Ta5Rh4Co in P4/mmm; PET-OMat-S (machine-learned potential); lowest zone-center optical phonon frequency (negative if imaginary) 42.42 1/cm
CdPd2 in C2/m; PBEsol; lowest zone-center optical phonon frequency (negative if imaginary) 99.30 1/cm
Zn3PbSe3Te in Pmm2; PET-OMAD-S (machine-learned potential); lowest zone-center optical phonon frequency (negative if imaginary) 28.09 1/cm
ordered Ta0.5Nb0.5Pt2 in P-3m1; PBEsol; lowest zone-center optical phonon frequency (negative if imaginary) -94.31 1/cm
YbFeIn5 in P4/mmm; MACE-MPA-0 (machine-learned potential) (remark: not the ground state); lowest zone-center optical phonon frequency (negative if imaginary) 60.65 1/cm
SnFeTh2N2As2 in P-4m2; MACE-MPA-0 (machine-learned potential); lowest zone-center optical phonon frequency (negative if imaginary) -32.09 1/cm
NbCr4Al3 in P4/mmm; PBEsol; lowest zone-center optical phonon frequency (negative if imaginary) 115.9 1/cm
HfTa2SiC4 in R3m; SevenNet-l3i5 (machine-learned potential); lowest zone-center optical phonon frequency (negative if imaginary) 66.45 1/cm
Ag2InSeS2 in Cc; PET-OMAD-S (machine-learned potential); lowest zone-center optical phonon frequency (negative if imaginary) 27.01 1/cm
C2H2BClF3N in P-1, at 1 GPa; rVV10; lowest zone-center optical phonon frequency (negative if imaginary) 48.30 1/cm
TiWMn4 in F-43m; SevenNet-l3i5 (machine-learned potential); lowest zone-center optical phonon frequency (negative if imaginary) 83.12 1/cm
HfZrOsCo in F-43m; PBEsol; lowest zone-center optical phonon frequency (negative if imaginary) 156.3 1/cm